compound; space group; case; theory; N(E) within ~0.2 eV of EF [states/eV per atom]
1T-titanium ditelluride; P-3m1; sheet, 2 monolayers; DFT-LDA; 0.487